Simulation summary

1. thermal ALD of Ru on Ru(10-11) from Ru(CH2CHCHCH2)(PhEt), then H2O, doses: 10 Pa for 2 s then 100 Pa for 10 s, with 5 s purges, PhEt: ethylbenzene: a mean-field microkinetic model on RPBE//rev-vdW-DF2 (worse than guessing on published processes) (remark: this model missed its lab check; the precursor already loosens a ligand as it lands; the model has no sink for the precursor's carbon, so any that stays limits growth; self-limited growth) net growth per cycle (GPC) of Ru at 300 °C 0.30 atoms/nm², net growth per cycle (GPC) of Ru at 400 °C 4.0 atoms/nm²
2. monoclinic Ga2O3, (Hf_Ga + V_O) complex, on the 6-fold O-coordinated Ga site (mean Ga–O 2.00 Å) and the 4-fold Ga-coordinated O site (mean O–Ga 2.01 Å), magnetic moment 1 μB in the +2 charge state and 0 μB in the +1 state, metastable configuration for charges +2 and +1: DD-r2SCAN + one-dimensional multiphonon theory with HSE06 coupling (remark: one charge is never the lowest (negative U); the pair isn't bound at some charges; from an extrapolated curve; such values missed their lab check badly, and real capture can be far faster) electron-capture cross section of the +2 charge state at 300 K, direct multiphonon process 1.2e-15 cm²